Simulation summary

Calculations on V_Ni^× (site 2 of 3) in SrLa2Ni9 intermetallic (space group R-3m) (36-atom supercell, elemental reference states) with r²SCAN (remark: doubtful) yield an E_f of 0.6 eV.
With r²SCAN, we obtain for a (010) slab of Y3Ir intermetallic (space group Pnma) (thickness t = 13.8 Å) an average DOS within approximately ±0.2 eV of the Fermi level of 1.152 states/eV per atom.
Calculations on Y_In in Ni3Sn-type Ti3In (1 out of 6) with HSE (remark: doubtful: it includes the strain energy of another functional's geometry) yield a ΔE_sub of 2.3 eV.
With GGA-PBEsol, we obtain for Mn6Al2GaB6 (space group C2/m) a volume of 9 Å3/atom.
With GGA-PBEsol, we obtain for V_Ti^× (site 1 of 2) in strontium calcium titanium nitride SrCaTi2N4 (space group P4mm) (32-atom supercell, elemental reference states) an E_f of 11.0 eV.
With HSE, we obtain for Nb_Ti (site 1 of 2) in Al2 Ga1 Ni1 Rh2 Ti3 (space group Amm2) (11.1% Nb-doped) an average DOS within approximately ±0.4 eV of the Fermi level of 0.252 states/eV per atom.
With DFT-LDA, we obtain for Cl substituting for Te in Sn3AsTe2 (space group P-1) (1 in 12) an average DOS within approximately ±0.4 eV of the Fermi level of 0.390 states/eV per atom.
With PBEsol+DMFT, we obtain for Hf_Cu in lanthanum copper oxide LaCuO3 (space group R-3c) (1 out of 8) a largest long-lived d-shell local moment in the paramagnetic state of 0.389 Bohr magnetons and a maximum equal-time d-shell moment of 0.978 Bohr magnetons.
With r²SCAN, we obtain for a film with its surfaces parallel to the (10-10) planes of tantalum niobium phosphide Ta2NbP3 (thickness ≈ 10 Å, indexed as {11-20} in the underlying hexagonal cell, W substituted for the outermost Ta) a work function φ of 4.4 eV.
Calculations on a neutral Ar interstitial in ScIrBi (space group F-43m) (24-atom cell) with TPSS yield an average DOS within approximately ±0.4 eV of the Fermi level of 0.731 states/eV per atom.
Calculations on Rh_Sn in α-stannous sulfide (space group Pnma) (1 out of 16) with DFT-LDA (remark: doubtful: it includes the strain energy of another functional's geometry) yield a ΔE_sub of 1.4 eV.
With HSE, we obtain for V_La^× in La2Pd3IrSn4 intermetallic (space group P-4m2) (supercell size: 30 atoms) an average DOS within approximately ±0.4 eV of the Fermi level of 0.436 states/eV per atom.
With EAM (force field), we obtain for a (110) slab of Ta8Co intermetallic (space group I4/mmm) (thickness t = 6.8 Å) an E_surf of 2.1 J/m².
With MACE-MPA-0 (machine-learned potential), we obtain for Ag3Al4 (space group R-3m) a lowest zone-centre optic mode frequency (negative when imaginary) of 40.01 cm^-1.
With r²SCAN, we obtain for V_Au^× (site 1 of 2) in Au3Ag12In intermetallic (space group P4/mmm) (supercell size: 32 atoms) an average DOS within approximately ±0.4 eV of the Fermi level of 0.277 states/eV per atom.
With GGA-PBEsol, we obtain for the (100) surface of CdSe (space group Pmmn) (8.6 Å film) a calculated electronic band gap of 1.4 eV. When bulk CdSe (hexagonal (α)) is measured, the band gap is 1.7 eV (direct).